compound & space group & theory & remark & mixing energy relative to CsSrF3 and CsPbF3 in the Pm-3m structure [meV per atom] \\
\hline
Cs2SrPbF6 & Fm-3m & PBE & doubtful: the cell and its end members may not have kept one structure & 2.736 \\